Calculated properties

B11 ZrAg [P4/nmm, #129]; GGA-PBEsol; elastic constant C13 100.7 GPa; elastic constant C33 164.5 GPa; elastic constant C44 78.04 GPa; VRH Poisson's ratio 0.308; polycrystalline longitudinal elastic wave velocity v_l 4.764 km/s; S-wave velocity of the polycrystalline material 2.509 km/s
Ge3SSeTe [P3m1, #156]; GGA-PBEsol; elastic constant C13 29.52 GPa; elastic constant C33 56.79 GPa; elastic constant C44 33.96 GPa; VRH Poisson's ratio 0.250; polycrystalline longitudinal elastic wave velocity v_l 3.930 km/s; S-wave velocity of the polycrystalline material 2.270 km/s
ordered Hg0.25Zn0.75S0.75Se0.25 [P3m1, #156]; optB88-vdW; elastic constant C13 40.06 GPa; elastic constant C33 118.7 GPa; elastic constant C44 19.39 GPa; VRH Poisson's ratio 0.333; polycrystalline longitudinal elastic wave velocity v_l 4.178 km/s; S-wave velocity of the polycrystalline material 2.091 km/s
MgCdZnSe3 [P3m1, #156]; GGA-PBE; elastic constant C13 31.31 GPa; elastic constant C33 85.10 GPa; elastic constant C44 15.31 GPa
LaAlInN3 [P3m1, #156]; GGA-PBEsol; elastic constant C13 103.5 GPa; elastic constant C33 327.6 GPa; elastic constant C44 46.43 GPa; VRH Poisson's ratio 0.379; polycrystalline longitudinal elastic wave velocity v_l 5.624 km/s; S-wave velocity of the polycrystalline material 2.484 km/s
TiZrC2 [P4/mmm]; rev-vdW-DF2; elastic constant C13 106.4 GPa; elastic constant C33 498.9 GPa; elastic constant C44 157.3 GPa; VRH Poisson's ratio 0.210; polycrystalline longitudinal elastic wave velocity v_l 8.925 km/s; S-wave velocity of the polycrystalline material 5.407 km/s
HfZrCN [P4/mmm, #123]; GGA-PBE; elastic constant C13 110.3 GPa; elastic constant C33 538.2 GPa; elastic constant C44 175.6 GPa; VRH Poisson's ratio 0.200; polycrystalline longitudinal elastic wave velocity v_l 7.100 km/s; S-wave velocity of the polycrystalline material 4.347 km/s
Mg3CdZn2S6 [P3m1, #156]; GGA-PBEsol; elastic constant C13 43.79 GPa; elastic constant C33 110.0 GPa; elastic constant C44 17.12 GPa; VRH Poisson's ratio 0.353; polycrystalline longitudinal elastic wave velocity v_l 5.338 km/s; S-wave velocity of the polycrystalline material 2.543 km/s
MgZnSe2 [P63mc]; GGA-PBE; elastic constant C13 31.13 GPa; elastic constant C33 92.43 GPa; elastic constant C44 16.72 GPa
GaAl3As3Sb [R3m]; r²SCAN; elastic constant C13 33.47 GPa; elastic constant C33 142.9 GPa; elastic constant C44 35.81 GPa; VRH Poisson's ratio 0.249; hardness (Vickers, empirical estimate) 6.215 GPa; polycrystalline longitudinal elastic wave velocity v_l 5.404 km/s
B2Te5 [I4/m, #87]; GGA-PBEsol; elastic constant C13 10.23 GPa; elastic constant C33 116.7 GPa; elastic constant C44 20.87 GPa; VRH Poisson's ratio 0.151; polycrystalline longitudinal elastic wave velocity v_l 3.154 km/s; S-wave velocity of the polycrystalline material 2.022 km/s
ScYN2 [P3m1, #156]; GGA-PBEsol; elastic constant C13 96.91 GPa; elastic constant C33 201.9 GPa; elastic constant C44 104.9 GPa; VRH Poisson's ratio 0.339; polycrystalline longitudinal elastic wave velocity v_l 6.865 km/s; S-wave velocity of the polycrystalline material 3.386 km/s
YInN2 [R-3m, #166]; LDA; elastic constant C13 104.4 GPa; elastic constant C33 316.5 GPa; elastic constant C44 73.04 GPa; VRH Poisson's ratio 0.289; polycrystalline longitudinal elastic wave velocity v_l 6.461 km/s; S-wave velocity of the polycrystalline material 3.521 km/s
ordered In0.5Ga0.5Se [R3m, #160]; vdW-DF-cx; elastic constant C13 14.11 GPa; elastic constant C33 37.49 GPa; elastic constant C44 11.24 GPa
InAlSb2 [P3m1]; GGA-PBEsol; elastic constant C13 25.12 GPa; elastic constant C33 97.41 GPa; elastic constant C44 19.08 GPa; VRH Poisson's ratio 0.285; hardness (Vickers, empirical estimate) 3.620 GPa; polycrystalline longitudinal elastic wave velocity v_l 3.987 km/s
TiCuAl [I4mm]; GGA-PBEsol; elastic constant C13 110.3 GPa; elastic constant C33 182.1 GPa; elastic constant C44 111.2 GPa; ħω_p (directional average) 3.780 eV; unscreened plasma energy in the basal plane 3.576 eV; unscreened plasma frequency along c 4.160 eV